Task: estimate the PBE result for orthorhombic Mg$_5$Cd$_3$S$_8$ (Cmm2) (remark: doubtful: it includes the strain energy of another functional's geometry).
Answer: configurational energy (P-4 ordering taken as zero) 1.451 meV per atom